1. Au2Sc3Mg3 (P-62m), on the lattice of Mg3Sc3Rh2: DFT-HSE06 density of states within about 0.2 eV of the Fermi energy 0.646 states/eV per atom